Computed values

We ran r²SCAN on MgHgSi2As4 (space group I-4) (remark: without LO-TO splitting) and found that its highest phonon wavenumber at q = 0 (without LO–TO splitting) is 388 cm⁻¹.
We ran r2SCAN + spin-orbit coupling on electron carriers in LiHC<sub>2</sub>O<sub>2</sub> (space group P-1) and found that its Seebeck coefficient (1e+18 cm⁻³ doping, 300 K) is -719 μV/K, its Seebeck coefficient (1e+19 cm⁻³ doping, 300 K) is -521 μV/K, its Seebeck coefficient (1e+20 cm⁻³ doping, 300 K) is -325 μV/K and its Seebeck coefficient (1e+21 cm⁻³ doping, 300 K) is -142 μV/K.
When BaAs2O6 (space group P-31m) is calculated with r²SCAN, the vibrational free energy at 50 K is 76 meV per atom, the vibrational free energy at 100 K is 75 meV per atom, the vibrational free energy at 200 K is 66 meV per atom, the vibrational free energy at 298 K is 52 meV per atom, the vibrational free energy at 600 K is -27 meV per atom and the vibrational free energy at 1000 K is -186 meV per atom.
We ran r²SCAN on NaBa3SbO6 (space group R-3c) and found that its √⟨u²⟩ per Cartesian component for Na at 298 K is 0.104 angstrom, its √⟨u²⟩ per Cartesian component for Ba at 298 K is 0.083 angstrom, its √⟨u²⟩ per Cartesian component for Sb at 298 K is 0.062 angstrom and its √⟨u²⟩ per Cartesian component for O at 298 K is 0.092 angstrom.